Calculated properties

Calculations on V_Al near the Al2O3/Al0.25Ga0.75N(0001) interface (6.0 Å into the Al0.25Ga0.75N from interface 1, the Ga face, (0001), of Al0.25Ga0.75N against Al2O3, at a site bonded to 4 N) with hybrid DFT (HSE06) (remark: one site in one model; this method missed its lab check) yield an isotropic 14N hyperfine splitting constant of the atom bearing the most spin density, in the -2 charge state of 38.3 MHz.